Simulation summary

Formula  Space group  System  Functional  Remark  Magnesium-25 hyperfine interaction along the principal axis of weakest coupling [MHz]  Intermediate-magnitude principal value of the ²⁵Mg hyperfine tensor [MHz]  ²⁵Mg HFC principal component Aii (largest in magnitude) [MHz]
magnesium oxide (MgO)  Fm-3m  N_O-V_O, charge +2, spin 1/2, about C2 symmetry, nucleus: Mg with 5 O at 2.03 to 2.11 Å and 1 N at 2.19 Å, 2.19 Å from the atom with the most spin, mean of 2 alike  HSE06  the isotropic part lacks core polarization  -2.37  -2.38  -8.04
4H-silicon carbide  -  Mg_Si-P_C, 4H polytype, charge +1, spin 1, on the quasi-cubic site of C and the quasi-cubic site of Si, about Cs symmetry, nucleus: Mg with 4 C at 2.02 to 2.44 Å and 1 P at 2.36 Å, part of the defect, 2.11 Å from the atom with the most spin  HSE06  the isotropic part lacks core polarization  -0.35  -3.08  -6.13
wurtzite aluminum nitride  P63mc  Mg_Al-Y_Al, charge 0, spin 1/2, about Cs symmetry, nucleus: Mg with 4 N at 1.98 to 2.12 Å, part of the defect, 2.12 Å from the atom with the most spin  HSE06  the isotropic part lacks core polarization  3.10  4.64  4.66
monoclinic hafnium oxide  P21/c  C_O-Mg_Hf, charge +1, spin 1/2, on the O site with 3 Hf at a mean 2.08 Å, about C1 symmetry, nucleus: Mg with 6 O at 1.97 to 2.46 Å and 1 C at 2.16 Å, part of the defect, 2.16 Å from the atom with the most spin  HSE06  the isotropic part lacks core polarization  -12.6  -12.6  -18.2
zinc-blende gallium phosphide  -  Mg_Ga-V_P, charge -1, spin 1/2, about Cs symmetry, nucleus: Mg with 3 P at 2.52 to 2.55 Å, part of the defect, 3.28 Å from the atom with the most spin  HSE06  the isotropic part lacks core polarization  0.90  2.36  2.50